DFT results

At the HSE06 with spin–orbit coupling level, PtSe$_4$ (space group P2$_1$/c, monoclinic) shows a ratio of electrical conductivity to relaxation time at 300 K without doping of 10 ×10¹⁸ per Ω m s, a ratio of electrical conductivity to relaxation time at 600 K without doping of 14 ×10¹⁸ per Ω m s and a ratio of electrical conductivity to relaxation time at 900 K without doping of 19 ×10¹⁸ per Ω m s.
At the HSE06 hybrid DFT level, LaInIrO$_6$ (space group P-31c, trigonal) shows an electronic contribution to the dielectric constant of 5.66, a n of 2.38, an optical anisotropy Δn of 0.243, a sub-bandgap reflectance of 0.167 and a high-frequency polarizability α$_∞$ of 18.7 Å³ per formula unit.
At the r²SCAN with spin–orbit coupling level, conduction electrons in omega-tungsten diboride (remark: The undoped crystal's own electrons and holes change the coefficient by 10 μV/K or more up to 10²¹ per cm³ at 300 K, up to 10²¹ at 600 K and up to 10²¹ at 900 K, and the second set's often at heavier doping and lower temperature too. Those values hang on the overlap, and on giving electrons and holes the same relaxation time. r2SCAN can close a real gap) shows a thermopower S with 1e+18 carriers/cm³ at 600 K of -5 μV K⁻¹, a thermopower S with 1e+19 carriers/cm³ at 600 K of -5 μV K⁻¹, a thermopower S with 1e+20 carriers/cm³ at 600 K of -5 μV K⁻¹ and a thermopower S with 1e+21 carriers/cm³ at 600 K of -5 μV K⁻¹.
At the r²SCAN+U level, SrMn(BO3)2 (space group R-3) (at 300 K) shows a frequency below which phonons contribute 50% of κ$_L$ of 72 cm^-1 and a frequency below which phonons contribute 90% of κ$_L$ of 258 cm^-1.
At the r²SCAN with spin–orbit coupling level, LaOS (space group Cmce, orthorhombic) shows an intrinsic carrier concentration at 900 K of 4.4e+15 per cm³.
According to r²SCAN+rVV10, SrCaSeS (space group R3m) has an average vibrational frequency of the strontium atoms of 125 cm^-1, an average vibrational frequency of the calcium atoms of 176 cm^-1, an average vibrational frequency of the selenium atoms of 131 cm^-1 and an average vibrational frequency of the sulfur atoms of 204 cm^-1.
At the r2SCAN meta-GGA level, BaGa4Sb2O12 (space group I4/m) (at 300 K) shows a phononic part of the thermal conductivity for heat flow along the crystallographic a axis of 4.8 W/mK, a lattice contribution to the b-axis thermal conductivity of 4.8 W/mK and a lattice thermal conductivity κ$_l$ in the c direction of 7.2 W/mK.
According to r²SCAN+rVV10, Cs$_2$CeBr$_4$Cl$_2$ (space group C2/m, monoclinic) (temp. 300 K) has a Λ$_{median}$ of heat-carrying phonons of 3.4 nm, a median velocity of the phonons responsible for heat conduction of 1.2 km/s and a median relaxation time of heat-carrying phonons of 2.6 ps.